{"formula": "product complex of the gas-phase ligand exchange Pt(MeCp)(CH3)3 + AlH3 → PtH(MeCp)(CH3)2 + AlH2(CH3)", "case": "singlet", "xc": "ωB97X-D3(BJ)", "r_Al–C (bond formed during the reaction) [Å]": 1.97, "Al-C Mayer bond order (bond formed by the reaction)": 1.05}
{"formula": "the gas-phase dissociative ionization e⁻ + Fe(C2Me2)(CO)3 → Fe(C2Me2)(CO)2⁺ + CO + 2 e⁻", "case": "C2Me2: 2-butyne", "xc": "PBE0-D3(BJ)//ωB97X-D3(BJ)", "remark": "not checked against measurements", "minimum energy thermochemically required for the reaction at 0 K [eV]": 7.93}
{"formula": "amorphous Ga2O3", "case": "O atom (bonded to 3 Ga; 3.87 Å from the defect) at an O vacancy holding one H (charge -1; as H on metal; the missing O was bonded to 3 Ga; nearest metals Ga at 1.5 Å, Ga at 1.7 Å, Ga at 2.2 Å, Ga at 2.9 Å and Ga at 3.4 Å)", "xc": "LAK on r2SCAN geometries", "remark": "such values missed their lab check; a learned potential made the glass; metals trap two of the electrons, and in HSE06 such forms are almost never as stable as charge +1; includes a lasting rearrangement of the glass", "electric quadrupole coupling constant C_Q of the O-17 nucleus [MHz]": 4.81}
{"formula": "InF₃⁺ + InF₃⁻ ion-pair channel in electron collisions with gas-phase [InF₃]2", "xc": "r2SCAN-D4//ωB97X-D3(BJ)", "remark": "not checked against measurements", "minimum energy thermochemically required for the reaction at 0 K [eV]": 12.12}
{"formula": "bare Mo(110) surface relative to amorphous SiO₂ with 4.1 OH nm⁻²", "case": "initial uptake of bis(tert-butylimido)bis(dimethylamido)molybdenum after the inhibitor aniline (100 Pa; a full layer wherever it stays), precursor at 10 Pa", "xc": "transition-state theory on rev-vdW-DF2//r2SCAN+rVV10 (no better than guessing on published processes)", "remark": "this method missed its lab check on sticking probabilities; first steps on ideal surfaces, not a film's selectivity; one patch of a glass that a learned potential made; the slab has a lower form; this approach missed its lab check on selectivity; uptake on Mo(110) is rough; uptake on SiO2 may be too high", "log10 of the Mo(110)/SiO₂ uptake rate ratio at 150 °C": -20.6, "log10 of the Mo(110)/SiO₂ uptake rate ratio at 250 °C": -18.7, "log10 of the Mo(110)/SiO₂ uptake rate ratio at 350 °C": -17.3}
{"formula": "vapor-phase Rh(O₂CH)₂ splitting into neutral Rh(O₂CH) and O₂CH fragments", "xc": "CCSD(T)//ωB97X-D3(BJ)", "remark": "not checked against measurements", "dissociation energy at 0 K [eV]": 4.23}
{"formula": "the reaction BHOC(CH3)(CHC(CH3)(O))* → BOC(CH3)(CHC(CH3)(O))* + H* on Ir(111)", "xc": "rev-vdW-DF2", "remark": "this method missed its lab check; no saddle, as the path falls straight to the products", "barrier along the proposed path, relative to the adsorbed reactant [eV]": 0.14}
{"formula": "Mo thermal ALD on Mo(110) with MoCl₅ as the precursor and B₂H₆ as the co-reactant", "case": "doses: 10 Pa for 2 s then 100 Pa for 10 s, with 5 s purges", "xc": "a mean-field microkinetic model on r2SCAN+rVV10//rev-vdW-DF2 (worse than guessing on published processes)", "remark": "this model missed its lab check; self-limited growth", "net growth per cycle of molybdenum at a deposition temperature of 300 °C [atoms/nm²]": 0.26, "net growth per cycle of molybdenum at a deposition temperature of 400 °C [atoms/nm²]": 3.0}
{"formula": "substitutional Mo on the Zr site in amorphous Zr₄₁Si₁₁N₄₈", "case": "mean over sites", "xc": "RPBE on r2SCAN geometries", "remark": "not checked against measurements; a learned potential made the glass; sites were chosen for an easy hop of the host's atom", "binding energy of the solute–V_Zr pair at neighbouring sites (positive = bound) [eV]": -0.01, "migration barrier into a neighboring Zr vacancy [eV]": 1.69, "difference in vacancy-mediated diffusion activation energy from Zr self-diffusion, taken as barrier difference less vacancy binding energy [eV]": -0.34}
{"formula": "MoOCl₄···SiH(OSiH₃)₃ reactant complex on the gas-phase pathway to MoH(O)Cl₃ + SiCl(OSiH₃)₃", "case": "singlet; second reactant: a molecular model of a hydride; surface modeled: silica", "xc": "ωB97M-V//ωB97X-D3(BJ)", "remark": "not checked against measurements", "ΔH_298 with respect to the isolated reactants [kJ/mol]": -46.2}
{"formula": "AlN(10-10), with one NH2 on each top Al and one H on each top N, after replacing 4.3 NH2 per nm² by Cl", "case": "0.93 nm² cell", "xc": "r2SCAN+rVV10", "valence band maximum of the slab's upper half relative to vacuum [eV]": -6.19, "local LUMO energy in the slab's upper half (vacuum level as zero) [eV]": -1.37}
{"formula": "OH-terminated α-Al₂O₃(0001) with a bridging-OH coverage of 15.3 per nm²", "case": "reaction OH* + aniline → NHPh* + H2O (surface group's replacement), 1.37 nm² cell", "xc": "RPBE//r2SCAN+rVV10", "remark": "not checked against measurements; a higher saddle may lie on the way; a lower path may exist; the product isn't quite the equation's", "E_a from the adsorbed state [eV]": 2.40, "TS energy vs. separated reactants [eV]": 2.58, "barrier for the back reaction of the adsorbed products [eV]": 0.65, "ΔE‡_overall, largest rise from any state to a subsequent one, desorption step included [eV]": 2.58}
{"formula": "substrate-free film comprising 5 (111) cation planes of the cubic ZrO₂ crystal (P4̄3m)", "case": "at -6% biaxial strain, bare, held to its symmetry", "xc": "PBEsol on r2SCAN+rVV10 geometries", "remark": "not checked against measurements; keeps its phase only while its symmetry is held", "ΔE_vac (P+ surface minus P− surface) [eV]": -0.17}
{"formula": "NiSi", "sg": "Pnma, #62", "case": "freestanding 1.84-nm-thick (010)-oriented thin film, 11 atomic layers, with 3.5 N atoms/nm² adsorbed in an ordered layer on the top face, 300 K, current along [001]", "xc": "PBEsol on rescaled r2SCAN geometries", "remark": "not checked against measurements", "ballistic conductance per unit width for a Fermi level shift of -0.2 eV [G₀/nm]": 8.12, "ballistic conductance per unit width for a Fermi level shift of -0.1 eV [G₀/nm]": 7.66, "ballistic conductance per unit width for a Fermi level shift of +0.1 eV [G₀/nm]": 7.80, "ballistic conductance per unit width for a Fermi level shift of +0.2 eV [G₀/nm]": 8.37}
{"formula": "AlAs", "sg": "F4̄3m, #216", "case": "slip by 1/2[11̄0] on the (111) plane, in the shuffle set, with 2×10²⁰ free electrons per cm³", "xc": "LDA on r2SCAN geometries", "remark": "not checked against measurements", "γ_us (normal relaxation only) [mJ/m²]": 1029}
{"formula": "aqueous Si-N scission with the HF/H₃O⁺ pair as the etchant (Si(CH₂SiH₃)(OH)₂-NHSiH₃ cluster for SiCN)", "case": "3 further explicit waters, etchant at 1 mol/L, its parts already together, associative path", "xc": "PBE0-D3(BJ)/SMD//B3LYP-D4", "remark": "this method missed its lab check; the change with temperature is unreliable; ωB97M-V's Si-N barriers are far below those from measured etch rates", "log₁₀(k_TST/s⁻¹) per bond (80 °C, [preassociated etchant] = 1 M)": 7.2}
{"formula": "the gas-phase ion-pair formation e⁻ + SeH(OMe) → Se(OMe)⁺ + H⁻ + e⁻", "xc": "r2SCAN-D4//ωB97X-D3(BJ)", "remark": "not checked against measurements", "minimum energy thermochemically required for the reaction at 0 K [eV]": 10.86}
{"formula": "zinc blende Ga0.75Sc0.25N with compensating vacancies on 2.08% of the cation sites and compensating vacancies on 2.08% of the N sites", "case": "stress-free, one quasi-random Ga35Sc12N47 cell", "xc": "r2SCAN+rVV10", "remark": "the same calculation in HSE06 missed its lab check", "calculated E_gap (counting any defect levels) [eV]": 0.98}
{"formula": "Cu(100) slab with a single N-for-Cu substitution at 3.6 Å depth", "case": "N relaxes off the site", "xc": "rev-vdW-DF2", "N height above the topmost atoms of the clean surface [Å]": -5.17, "off-centre displacement of the nitrogen atom [Å]": 1.61, "shortest N–Cu distance [Å]": 1.90, "net charge on nitrogen (Bader partitioning) [e]": -1.02, "maximum displacement of the host atoms [Å]": 0.11}
{"formula": "amorphous oxide with a metal composition of In:Ga:Zn = 3:2:1", "case": "In atom (neighbours O at 2.15, 2.19, 2.21 and 2.24 Å; nearest metal Ga at 3.12 Å; 2.0 Å from the defect) with the most spin in its sphere at an O vacancy holding one H (charge 0; as H on metal; the missing O was bonded to 1 In, 1 Ga and 1 Zn; nearest metals Ga at 1.9 Å, In at 2.0 Å, Zn at 2.3 Å, In at 2.8 Å and Ga at 3.0 Å)", "xc": "r2SCAN meta-GGA", "remark": "not checked against measurements; a learned potential made the glass; it may ionize in a larger cell; this method's Ga and In couplings were 30 to 70% too small in two measured radicals; the isotropic part lacks core polarization; this form is never the stable one in HSE06", "isotropic hyperfine parameter a for In-115 [MHz]": 4617, "smallest-magnitude principal value of the ¹¹⁵In hyperfine tensor [MHz]": 4544, "A_mid(¹¹⁵In) (hyperfine principal value of intermediate magnitude) [MHz]": 4546, "¹¹⁵In hyperfine interaction along the principal axis of strongest coupling [MHz]": 4760}
{"formula": "amorphous InGaZnO4", "case": "O atom (bonded to 1 In, 1 Ga and 1 Zn; 2.98 Å from the defect) at an O vacancy holding one H (charge -1; as H on metal; the missing O was bonded to 1 In, 2 Ga and 1 Zn; nearest metals Ga at 2.0 Å, Zn at 2.0 Å, Ga at 2.2 Å, In at 2.4 Å and Zn at 3.3 Å)", "xc": "r2SCAN meta-GGA", "remark": "such values missed their lab check; a learned potential made the glass; it may ionize in a larger cell; metals trap two of the electrons, and in HSE06 such forms are almost never as stable as charge +1", "electric quadrupole coupling constant C_Q of the O-17 nucleus [MHz]": 4.42, "η (EFG)": 0.57}
{"formula": "Si0.5Ge0.5(100)-(2×1), with one H on each dimer atom, after replacing 6.5 H per nm² by F", "case": "1.23 nm² cell", "xc": "r2SCAN+rVV10", "remark": "a rebuilt layer, which a real surface needn't reach; one random arrangement of the alloy", "back bonds broken per computational cell": 6}
{"formula": "a free-standing (001) film of 4 cation layers cut from monoclinic (P21/c) HfO2", "case": "bare", "xc": "HSE06 on r2SCAN+rVV10 geometries", "remark": "not checked against measurements; the k-mesh can miss a band edge", "electron affinity measured from the bulk E_C to the mean of the two surface vacuum levels [eV]": 2.87}
{"formula": "tetragonal P42/nmc HfO₂ with Si substituting 6.25% of the cations", "case": "stress-free, one quasi-random Hf30Si2O64 cell", "xc": "DFT-LDA", "remark": "not checked against measurements; the tetragonal cell is distorted, and is tetragonal only on average", "shortest axis of the pseudocubic unit cell [Å]": 4.985, "second-longest pseudocubic lattice parameter [Å]": 5.001, "longest pseudocubic lattice parameter [Å]": 5.120}